At the MACE-MPA-0 (machine-learned potential) level, the V₂Fe₃Si(101̄0) surface in P6₃/mmc, #194 (slab thickness = 8.0 Å) shows an E_surf of 2.73 J/m2.

According to PBEsol+D3(BJ)-ATM, ordered Hf₁.₅Ti₀.₅IrAl₈ in I4mm, #107 has an electronic density of states near the Fermi level (within about 0.4 eV) of 0.389 states/eV per atom and an E_mix (ref. Hf₂IrAl₈ and Ti₂IrAl₈, both P4/mmm) of 2.143 meV atom⁻¹.

At the r2SCAN+D3(BJ)-ATM level, ordered Ga₀.₂₅Al₀.₇₅P₀.₅As₀.₅ in Cmm2, #35 shows a calculated maximum bandgap in the neighbourhood of the Fermi energy of 1.589 eV and a calculated ε(lowest unoccupied) − ε(highest occupied) of 1.589 eV.

According to r2SCAN, the (11-20) surface of Ti2RhNiSb2 in R3m (8.4 Å film) has a conduction band minimum below the vacuum level of 4.22 eV.